{"formula": "the reaction CCHCC* → CCHC* + C* on Rh(211)", "xc": "optB88-vdW//rev-vdW-DF2", "remark": "the same calculation in rev-vdW-DF2 missed its lab check", "activation barrier from the adsorbed reactant [eV]": 0.94}
{"formula": "amorphous InGaZnO₄ surface with an OH density of 6.9 nm⁻²", "case": "reaction O-H* + O-GaMe2* → (O)2GaMe* + CH4 (later ligand exchange; following O-H* + GaMe3 → O-GaMe2* + CH4; the grafted Ga is bonded to two O of the surface), A = 1.16 nm² per surface cell", "xc": "HSE06-D3(BJ)//r2SCAN+rVV10", "remark": "not checked against measurements; one patch of a glass that a learned potential made", "reaction energy (to the separated products, at the best site found) [eV]": 0.37}
{"formula": "aqueous cleavage of the Si-H bond of SiH(SiH3)2-H (a cluster model of silicon) by two HF", "case": "1 M pre-complexed etchant, +3 explicit H2O, associative route", "xc": "ωB97M-V/SMD//B3LYP-D4", "remark": "this method missed its lab check", "gas-phase electronic part of the Gibbs energy barrier at 25 °C [kJ/mol]": 93.0, "continuum solvation part of the Gibbs energy barrier at 25 °C [kJ/mol]": -52.3, "zero-point part of the Gibbs energy barrier at 25 °C [kJ/mol]": -0.6, "thermal enthalpy part of the Gibbs energy barrier at 25 °C [kJ/mol]": -0.6, "entropic (-TΔS) part of the Gibbs energy barrier at 25 °C [kJ/mol]": 53.1}
{"formula": "CSL Σ=3 asymmetric tilt boundary in fcc Ir, with (331̄) of one grain facing (1 1 13) of the other and a common [11̄0] tilt axis", "xc": "LAK + Landauer transport", "remark": "the same calculation in r2SCAN missed its lab check", "specific resistance [fΩ m²]": 0.417, "mean electron reflection probability (incident from the (33-1) grain) [%]": 44.6, "mean electron reflection probability (incident from the (1 1 13) grain) [%]": 45.6, "Landauer conductance per area [×10¹⁵ S/m²]": 1.082}
{"formula": "gas-phase DEA reaction VO(NH₂) + e⁻ → V(NH₂) + O⁻", "xc": "r2SCAN-D4//ωB97X-D3(BJ)", "remark": "not checked against measurements", "thermochemical threshold energy at 0 K [eV]": 4.85}
{"formula": "outward fluorine transport at the MoSi₂(112) surface (tetragonal phase, Si termination)", "case": "F_sub → F_ads at 1.2 atoms nm⁻², minimum-energy sites, subsurface site taken within the first 2.15 Å", "xc": "rev-vdW-DF2", "remark": "not checked against measurements; a host atom moved far off its site; the saddle leads to a state with a displaced host atom", "overall barrier (without zero-point energy) [eV]": 0.96, "zero-point correction to the barrier [eV]": -0.02, "rate prefactor (300 °C) [s⁻¹]": 6.7e+12}
{"formula": "amorphous In-Ga-Zn oxide (In:Ga:Zn = 4:1:1)", "case": "In atom (bonded to 5 O; 3.45 Å from the defect) at an O vacancy (charge +2; the missing O was bonded to 3 In and 1 Zn; nearest metals Zn at 2.1 Å, In at 2.4 Å, In at 2.7 Å, In at 2.8 Å and Ga at 3.2 Å)", "xc": "LAK on r2SCAN geometries", "remark": "such values missed their lab check, which had only other elements; a learned potential made the glass; includes a lasting rearrangement of the glass", "quadrupole coupling C_Q of ¹¹⁵In [MHz]": 217}
{"formula": "reaction Si₂* → 2 Si* on Al-terminated RuAl(100)", "xc": "RPBE//rev-vdW-DF2", "activation barrier from the adsorbed reactant [eV]": 0.87}